We ran r2SCAN+rVV10 on At₄SiSr₄ (space group C2/m) and found that its average Bader volume per Sr atom is 21.9 Å3, its average Bader volume per Si atom is 52.6 Å3 and its average Bader volume per At atom is 59.0 Å3. We ran r2SCAN+rVV10 on C₉H₁₄BrN (space group P2₁) and found that its average Bader volume per C atom is 10.2 Å3, its average Bader volume per H atom is 6.1 Å3, its average Bader volume per N atom is 13.0 Å3 and its average Bader volume per Br atom is 45.0 Å3. We ran DFT (r2SCAN) on AcAl₃B₄O₁₂ (space group R32) and found that its average Bader volume per Al atom is 3.3 Å3, its average Bader volume per Ac atom is 19.1 Å3, its average Bader volume per B atom is 1.4 Å3 and its average Bader volume per O atom is 13.0 Å3. When Ag₂Au₇Ga₂ (space group Immm) is calculated with DFT (r2SCAN), the average Bader volume per Ag atom is 15.8 Å3, the average Bader volume per Au atom is 19.8 Å3 and the average Bader volume per Ga atom is 12.2 Å3.